compound, space group, functional, result
Ir2PtZn4, #65, DFT (r2SCAN), incompressibility 179 GPa
Al2Cu4SrZr, #187, DFT (r2SCAN), interband part of Im ε(ω) at a photon energy of 3 eV 11; interband part of Im ε(ω) at a photon energy of 5 eV 7.6